DFT results

According to r2SCAN meta-GGA, Mg2Zr2AgPdIn2 [P-4m2] has a mass density of 7.047 g/cm^3, an average nearest-neighbor distance of 2.943 angstrom, a cell length a of 4.846 angstrom, a c-axis length of 6.771 angstrom and an avg. NN distance at the Ag site (8 neighbors) of 2.978 angstrom.
At the DFT (PBEsol) level, Nb₄Cd₃ [I4/mmm] shows an E_f of 0.2 eV per atom.
According to DFT (PBEsol), Fe₃Pt₂PdNi₆ [Pmm2] has a longest Pt–X distance (X = first-shell neighbor) of 2.672 angstrom.
According to BEEF-vdW, KRhF6 [R-3] has a magnetic moment per atom of 0.2 μB/atom.